Computed values

Crystal  Symmetry  Case  Method  Remark  Result
W2Mo2Se3Te5  Pm  -  rev-vdW-DF2  -  near-Fermi-level density of states (DOS, window half-width ≈ 0.4 eV) 0.313 states/eV per atom
trigonal HfZrN2  P-3m1, No. 164  -  DFT (r2SCAN)  -  near-Fermi-level density of states (DOS, window half-width ≈ 0.4 eV) 0.309 states/eV per atom
monoclinic Fe2PtPdNi8  Pm, No. 6  -  DFT (PBE)  -  near-Fermi-level density of states (DOS, window half-width ≈ 0.4 eV) 1.086 states/eV per atom; degree of spin polarisation around E_F -55.79 %; maximum local spin moment 2.951 Bohr magnetons
Cr4GeS8  F-43m  on the lattice of V4GeS8  DFT (r2SCAN)  doubtful  near-Fermi-level density of states (DOS, window half-width ≈ 0.4 eV) 0.163 states/eV per atom; degree of spin polarisation around E_F 54.41 %